Simulation summary

We ran PBE0-D3(BJ)//ωB97X-D3(BJ) on the ionizing electron–Mo(C<sub>4</sub>H<sub>6</sub>)(CO)<sub>4</sub> collision producing Mo(C<sub>4</sub>H<sub>6</sub>)(CO)<sub>3</sub> + CO⁺ + 2e in the gas phase (ligand: butadiene) (remark: not checked against measurements) and found that its thermochemical reaction threshold ΔE(0 K) is 15.41 eV. When the gas-phase dissociative ionization e⁻ + SbFCl → SbF + Cl⁺ + 2 e⁻ is calculated with ωB97M-V//ωB97X-D3(BJ) (remark: not checked against measurements), the thermochemical reaction threshold ΔE(0 K) is 16.33 eV. We ran B2GP-PLYP-D3(BJ)//ωB97X-D3(BJ) on the gas-phase dissociative ionization e⁻ + Hf(SiMe3)Cl3 → Hf(SiMe3)Cl2 + Cl⁺ + 2 e⁻ (remark: not checked against measurements) and found that its thermochemical reaction threshold ΔE(0 K) is 18.46 eV. We ran PBE0-D3(BJ)//ωB97X-D3(BJ) on the gas-phase ion-pair formation e⁻ + SiH2(NHtBu) → SiH2⁻ + NHtBu⁺ (rearranged) + e⁻ (remark: not checked against measurements) and found that its thermochemical reaction threshold ΔE(0 K) is 7.04 eV. We ran CCSD(T)//ωB97X-D3(BJ) on the gas-phase dissociative electron attachment e⁻ + TaCl2(OH) → TaCl2 + OH⁻ (remark: not checked against measurements; a ground state's spin is unsure) and found that its thermochemical reaction threshold ΔE(0 K) is 3.65 eV. When the gas-phase dissociative electron attachment e⁻ + Si(NHSiMe3) → Si + NHSiMe3⁻ is calculated with CCSD(T)//ωB97X-D3(BJ) (remark: not checked against measurements), the thermochemical reaction threshold ΔE(0 K) is 2.71 eV. We ran PBE0-D3(BJ)//ωB97X-D3(BJ) on the gas-phase ion-pair formation e⁻ + GeMe2(NH2) → GeMe(NH2)⁺ + CH3⁻ + e⁻ (remark: not checked against measurements) and found that its thermochemical reaction threshold ΔE(0 K) is 9.68 eV. We ran PBE0-D3(BJ)//ωB97X-D3(BJ) on the gas-phase ion-pair formation e⁻ + SiCl → Si⁺ + Cl⁻ + e⁻ (remark: not checked against measurements) and found that its thermochemical reaction threshold ΔE(0 K) is 9.09 eV.